DFT results

Task: estimate the DD-RSH-CAM result for Cl at an interstitial site (Cl_{i}) in magnesium aluminate spinel (remark: a lower state may be missing; a further charge may be stable; the carriers may be the host's own; a charge may not be stable; this method missed its lab check).
Answer: most positive stable charge 3 e